Calculated properties

an adsorbed F atom on NiSi$_2$(111) with Si termination (9.8 F/nm² adlayer (5 per cell), weakest-bound atom in its most stable position, in the presence of the other adatoms) was studied in rev-vdW-DF2 (remark: metastable, as a structure with another adatom moved lies lower), where its height of the fluorine atom over the uppermost atoms of the pristine surface equals 1.68 angstrom, its distance between F and the closest Si atom equals 1.62 angstrom, its nearest-neighbor F–F distance between this atom and the rest of the layer equals 2.90 angstrom and its AIM atomic charge q_F equals -0.81 e. wurtzite ZnO with Li on 16.7% of the cation sites and In on 16.7% of the cation sites (stress-free, one quasi-random Zn32Li8In8O48 cell, uniform polarization reversal through the layered hexagonal structure) was studied in DFT (r2SCAN) (remark: not checked against measurements), where its polarisation switching barrier equals 51.9 meV per formula unit, its ΔE between final and initial polarization states, E$_{final}$ − E$_{initial}$, with dopants kept on their original sites equals -0.7 meV per formula unit and its P$_s$ along c (ΔP/2) equals 76.2 μC cm⁻². An unsupported nanowire of diameter 0.47 nm with its axis along [110], made of AuAl$_2$ (purple gold) (Fm$\bar{3}$m) (4 atoms per unit cell, composition Al$_3$Au) was studied in RPBE on rescaled r2SCAN geometries (remark: not checked against measurements; partly reconstructed from the ideal cut), where its formation energy per atom relative to the bulk compound at 0 K (chemical potential of excess atoms taken from aluminum metal) equals 1.026 eV atom⁻¹ and its excess energy per unit nominal surface area at 0 K with metallic aluminum as the reference for surplus atoms equals 1.03 J/m2. the reaction Al(Me-amd)(CH3)2* → Al(CH3)2* + Me-amd* on Al/Cu-terminated η2-CuAl(001) (axes b < c < a) (Me-amd: N,N'-dimethylacetamidinate) was studied in RPBE//rev-vdW-DF2 (remark: no saddle was found on the path), where its energy barrier of the proposed pathway from the adsorbed reactant equals 0.04 eV and its maximum energy along the proposed reaction path, relative to the gas-phase reactant equals -0.05 eV. Within HSE06 at r2SCAN's lattice, $\mathrm{S_{C}}$-$\mathrm{V_{C}}$ in 4H-silicon carbide (4H polytype, charge 0, C1 symmetry, atom: the defect's S, with 4 Si as neighbours) (remark: the structure may be metastable in r2SCAN) is found to have a highest single-atom vibrational wavenumber with all other atoms frozen of 422 cm^-1. Within PBEsol on r2SCAN geometries, Pd solute in MoN (molybdenum mononitride) (Pnma) (chemical-potential range limited by precipitation of the pure elements or by vacancies forming spontaneously, without other compounds as competing phases) (remark: not checked against measurements; the perfect host can distort, which makes this less sure; this route is in doubt) is found to have an equilibrium activation energy for diffusion by the interstitial mechanism, relative to its most stable site (Mo-rich limit) of 7.16 eV and an equilibrium activation energy for diffusion by the interstitial mechanism, relative to its most stable site (N-rich limit) of 8.23 eV. Within DFT (r2SCAN), N on O's site near the interface of amorphous HfO2 on amorphous In2O3 (2.3 Å into the amorphous In2O3 from interface 1) (remark: one site in one model; the glass itself may hold the carrier; includes a wider rearrangement of the stack; the same calculation in HSE06 missed its lab check) is found to have a thermodynamic transition level ε(+5/+4) relative to the valence band maximum of amorphous In$_2$O$_3$ of 0.98 eV and a thermodynamic transition level ε(+4/+2) relative to the valence band maximum of amorphous In$_2$O$_3$ of 1.05 eV. $\mathrm{C_{N}}$-$\mathrm{Zr_{Al}}$ in 2H-aluminum nitride (charge +1, spin 1/2, about C3v symmetry, nucleus: N with 4 Al at 1.89 to 1.90 Å, 2.94 Å from the atom with the most spin, mean of 3 alike) was studied in hybrid DFT (HSE06), where its ¹⁴N isotropic hyperfine coupling constant equals 5.20 MHz, its ¹⁴N anisotropic hyperfine constant b (A∥ = a + 2b) equals 2.86 MHz, its site spin magnetisation (Voronoi-cell integration) equals 0.051 electrons, its l = 0 projected spin population in the atom's PAW sphere equals 0.003 electrons and its PAW-sphere p spin population of the atom equals 0.037 electrons. Within DFT (r2SCAN), wurtzite-type Zn$_{0.67}$Mg$_{0.33}$O with calcium substituted on 16.7% of the cation sites (unstressed, one Zn$_{24}$Mg$_{16}$Ca$_8$O$_{48}$ SQS, +P to −P along the lowest unconstrained path located, 48 f.u. switched) (remark: not checked against measurements; its saddle is one of uniform reversal) is found to have a polarisation switching barrier of 26.9 meV per formula unit. Within transition-state theory on HSE06-D3(BJ)//r2SCAN+rVV10, the reaction O-Si(OEt)3* + H2O2 → O-Si(OEt)2(OOH)* + EtOH (co-reactant's ligand exchange; following O-H* + Si(OEt)4 → O-Si(OEt)3* + EtOH; the grafted Si is bonded to one O of the surface) on α-cristobalite SiO2(101) with 4.9 single silanols per nm² (1.63 nm² cell) (remark: r2SCAN+rVV10 missed its lab check on barriers; a lower path may exist) is found to have a base-10 logarithm of the forward reaction rate constant (s⁻¹) from the adsorbed complex at 300 °C of 1.6 and a base-10 logarithm of the forward reaction rate constant (s⁻¹) from the adsorbed complex at 400 °C of 3.2. Pca2₁ Hf$_{0.5}$Zr$_{0.5}$O$_2$:N (3.12% anion-site substitution, 1.56% of O sites vacant for charge compensation) ((111) film, 0% biaxial strain, one Hf$_{16}$Zr$_{16}$O$_{61}$N$_2$ SQS) was studied in HSE06 on r2SCAN+rVV10 geometries (remark: not checked against measurements), where its calculated bandgap (counting any defect levels) equals 4.64 eV. Within r2SCAN+rVV10, a wurtzite Ga$_{0.67}$Sc$_{0.33}$N(0001) film sandwiched between Al-terminated NiAl(001) electrodes under short-circuit conditions (8 cation planes thick, ordered alloy with zigzag chains of the rarer cation, CsCl-type NiAl strained to fit the film, abrupt single-domain model, at the interface that the polarization points away from) (remark: not checked against measurements) is found to have an interfacial Sc–Al contact density (Sc in the film, Al in the electrode) of 9.4 per nm², a shortest Sc(film)–Al(electrode) distance of 2.93 angstrom and a mean interfacial bond length between film Sc and electrode Al of 3.11 angstrom. Within r2SCAN+rVV10, the reaction La* + 3 Cl* + HCOOH(g) → La vacancy + LaCl2(HCOO)(g) + HCl(g) at a top La atom (originally bonded to 8 Cl) on LaCl$_3$ (10$\bar{1}$0) (A = 1.96 nm² per surface cell) (remark: this method missed its lab check on which materials etch) is found to have a ΔE$_{rxn}$ per atom removed (overall reaction) of 4.70 eV. Germanium atoms randomly occupying iridium lattice sites in Ir (iridium) (Fm$\bar{3}$m) (concentration of 12.0 per 100 host sites) was studied in r2SCAN on PBEsol geometries, where its electronic density of states at the Fermi energy, N(E$_F$) equals 0.80 states/(eV atom). HF$_2$⁻-mediated Sn–O bond cleavage in the SnF$_3$-OSi(OH)$_3$ cluster model of tin silicate in aqueous solution (pathway with the entering group first bound to the metal, at 1 M etchant with 3 more explicit waters) was studied in PBE0-D3(BJ)/SMD//B3LYP-D4 (remark: this method missed its lab check; includes the metal's uptake of water; the metal may hold too few waters; forms with a further bridge, which can be much lower, were left out), where its Gibbs free energy of the third intermediate (bond intact, new non-water ligand on the metal) relative to the separated reactants at 25 °C equals -149.4 kJ mol⁻¹, its ΔG(isolated reactants → Sn–O cleavage TS4) at 25 °C equals -88.8 kJ mol⁻¹ and its Gibbs free energy of the product complex relative to the separated reactants at 25 °C equals -157.6 kJ mol⁻¹. Within harmonic transition-state theory on rev-vdW-DF2, the reaction AlH3(N(CH3)3)* → AlH2(N(CH3)3)* + H* on Al-terminated RuAl(100) precovered with 2.5 (EtCp) per nm² (lateral cell area: 1.61 nm²) (remark: this method missed its lab check on clean surfaces' barriers; the layer rearranges into a higher form than its reference, and a lower one may exist; the search may have missed a lower arrangement of the layer; may be too fast, as any rise to the separated fragments isn't counted) is found to have a log10 of the rate constant of the forward reaction in s⁻¹ at 200 °C of 0.3, a log10 of the rate constant of the forward reaction in s⁻¹ at 300 °C of 2.7 and a log10 of the rate constant of the forward reaction in s⁻¹ at 400 °C of 4.3. Within r2SCAN on HSE06 geometries, $\mathrm{F_{O}}$-$\mathrm{F_{O}}$ in ferroelectric orthorhombic hafnia (charge -1, spin 1/2, on the O site with 3 Hf at a mean 2.10 Å and the O site with 4 Hf at a mean 2.18 Å, about C1 symmetry, nucleus: O with 3 Hf at 2.02 to 2.18 Å, 2.18 Å from the atom with the most spin) (remark: this charge is never the stable one; the electron may be partly the host's own) is found to have a ¹⁷O C$_Q$ of 1.76 MHz and a site spin magnetisation (Voronoi-cell integration) of 0.050 electrons. Within hybrid DFT (HSE06), Ni on Bi's site in rhombohedral Bi2Te3 (R-3m) (remark: a charge may not be stable; a further charge may be stable; this method missed its lab check) is found to have a lowest stable net charge of -2 e. The band of the antisymmetric Ge-H stretch of GeH3 bonded to Si (2 modes per cell) at the reacting site after the step Ge2H6(g) → GeH3* + GeH3* (at two top atoms that face each other across a trough (bare Si and bare Si)) on otherwise hydrogen-terminated Si(110) surface (A$_{cell}$ = 1.3 nm²) was studied in DFT-PBEsol (remark: not checked against measurements; the product may have lower forms; rough, from few k-points), where its IR band intensity per simulation cell (sum over both field directions parallel to the surface) equals 330 km/mol. the product complex of the gas-phase reaction Hf(MeCp)2(CH3)2 + SiH(NH2)3 → HfH(MeCp)(CH3)2 + Si(NH2)3(cyclo[C(CH3)CHCHCHCH]) (singlet; second reactant: a molecular model of a hydride on nitride; surface modeled: silicon nitride) was studied in r2SCAN-D4//ωB97X-D3(BJ) (remark: not checked against measurements), where its H$_{rel}$ (298 K, separated reactants as zero) equals 93.1 kJ mol⁻¹. Sb-substituted 2H-WSe$_2$ (P63/mmc, 2.08% of Se replaced, N_Sb = 6.7×10²⁰ cm⁻³) (bulk layered phase, periodic dopants (q = 0), cell fixed to the undoped r2SCAN+rVV10 lattice) was studied in r2SCAN on r2SCAN+rVV10 geometries (remark: the same calculation in HSE06 missed its lab check), where its SOC-induced change in optical effective mass (undoped host, rigid bands, same hole concentration) equals -11 %. Within hybrid DFT (HSE06), an undercoordinated Si atom with one dangling bond and one bond each to Ge, O and Si in the vicinity of the interface of SiO$_2$ with strained Si$_{0.5}$Ge$_{0.5}$(001) lattice-matched to Si (0.7 Å into the Si0.5Ge0.5 from interface 2, total charge 0, reaction: Si-H + HF → Si-F + H2) (remark: one path at one site in one model; not checked against measurements) is found to have an energy of the reaction's starting structure, taking the isolated uncharged passivated site plus HF in vacuum as zero of 0.23 eV, a transition-state energy E$_{TS}$ referenced to the isolated neutral passivated dangling bond and HF(g) of 1.54 eV and an energy of the separated products relative to the separated reactants of -0.86 eV. Within binary-encounter-Bethe (BEB) theory on G0W0 levels//ωB97X-D3(BJ), gaseous C2F5I (name: pentafluoroiodoethane) (remark: not checked against measurements) is found to have an electron-impact total ionization cross section (TICS) at 12 eV of 0.381 Å², an electron-impact total ionization cross section (TICS) at 15 eV of 1.39 Å², an electron-impact total ionization cross section (TICS) at 20 eV of 3.41 Å², an electron-impact total ionization cross section (TICS) at 30 eV of 7.35 Å², an electron-impact total ionization cross section (TICS) at 50 eV of 11.3 Å² and an electron-impact total ionization cross section (TICS) at 70 eV of 12.7 Å². A $\mathrm{Sb_{La}}$ center in hexagonal lanthana (P$\bar{3}$m1) (total magnetic moment 1 μB for q = +1 and 0 μB for q = 0) was studied in DD-r2SCAN (remark: one charge is never the lowest (negative U); such barriers missed their lab check, and real ones can be far lower), where its classical electron-capture energy barrier from the crossing of the configuration-coordinate curves, initial charge +1 equals 1.15 eV and its activation barrier for capture of an electron at charge +1, Marcus model equals 1.22 eV. Within DFT (r2SCAN), TaC (Fm-3m) (in shear on (001) along [110], other stresses relaxed) (remark: past the first instability in r2SCAN) is found to have a shortest Ta–C bond length at peak stress among bonds present in the unstrained crystal of 2.21 angstrom and a maximum Ta–C bond length at peak stress (bonds as defined in the unstrained crystal) of 2.38 angstrom. A $\mathrm{Ba_{In}}$ center in AlInP$_2$ (P$\bar{4}$m2) (dopant-favourable growth limit, (Δμ_Ba, Δμ_In) = (-2.41, -0.45) eV with respect to the elements) was studied in r2SCAN with HSE06 band edges (remark: not converged with the cell's size; not checked against measurements), where its defect formation energy at the valence band maximum (q = +2) equals 3.03 eV, its defect formation energy at the valence band maximum (q = +1) equals 2.93 eV, its defect formation energy at the valence band maximum (q = 0) equals 3.39 eV, its defect formation energy at the valence band maximum (q = -1) equals 4.20 eV and its defect formation enthalpy with the Fermi energy at midgap equals 3.07 eV. $\mathrm{B_{Ga}}$-$\mathrm{V_{Ga}}$ in zinc-blende gallium(III) arsenide (charge 0, spin 3/2, about Cs symmetry, nucleus: As with 3 Ga at 2.45 to 2.46 Å, 4.33 Å from the atom with the most spin) was studied in DD-PBE0 on HSE06 geometries (remark: the ground state is unsure; rough, as it's sensitive to the k-mesh), where its ⁷⁵As NQCC equals 100 MHz. An F atom (bonded to 3 W of the surface; one of 2 alike) of reacted SF4 (split into S (on W) and 4 × F (on W)) on uncovered (110) face of tungsten (surface concentration Γ = 0.88 nm⁻²) was studied in RPBE ΔSCF on r2SCAN+rVV10 geometries (remark: not checked against measurements; other products may be lower), where its ΔE$_B$(F 1s) + Φ(adsorbate-free surface), relative to the average over 4 F bonded to S in gaseous SF$_4$ equals -4.13 eV. decomposition of SiHCl$_3$* to SiCl$_3$* + H* on Ni/Si-terminated NiSi(111) preloaded with 1.9 (Cp)/nm² (lateral cell area: 1.54 nm²) was studied in optB88-vdW//rev-vdW-DF2 (remark: the same calculation in rev-vdW-DF2 missed its lab check on clean surfaces' barriers; the saddle is mainly another motion than the bond's breaking), where its activation energy (E$_a$) relative to the adsorbed reactant state equals 0.27 eV and its TS energy vs. gas-phase reactant equals -0.40 eV. Within rev-vdW-DF2, Co(CH$_2$CHCH$_2$)(CO)$_3$ adsorbed on the Co(0001) surface (remark: this method missed its lab check on binding energies; a ligand is bound by another atom than usual) is found to have a free energy of adsorption with harmonic vibrational contributions at 200 °C and 10 Pa of -1.26 eV, a free energy of adsorption with harmonic vibrational contributions at 300 °C and 10 Pa of -0.96 eV and a free energy of adsorption with harmonic vibrational contributions at 400 °C and 10 Pa of -0.66 eV. aq. ClO⁻ oxidation of SiH(OH)$_2$-SiH$_3$ (Si-Si bond, Si cluster model) (with 3 extra water molecules treated explicitly, 1 mol L⁻¹ etchant, oxidation via a multistep mechanism) was studied in ωB97M-V/SMD//B3LYP-D4 (remark: this method missed its lab check; the change with temperature is unreliable; only the oxidant's O transfer was searched, and its Cl transfer may be much faster), where its Gibbs free energy barrier at 80 °C (largest rise from the reactants or any preceding minimum) equals 45.9 kJ mol⁻¹ and its common logarithm of the transition-state theory (TST) rate per bond per second in 1 molar etchant at 80 °C equals 6.1. Ta adatom on free-standing single-layer 1H-MoS$_2$ under 6% biaxial tensile strain, with one S vacancy in the top face and one in the bottom face as close as possible (where the atom settles on the sheet) was studied in r2SCAN+rVV10, where its Bader effective charge of Ta, positive for electron loss equals 0.68 e, its Hirshfeld atomic spin moment, Ta equals 0.09 μB, its N↑ − N↓ equals 1 μB and its closest Ta–Mo distance equals 2.56 angstrom.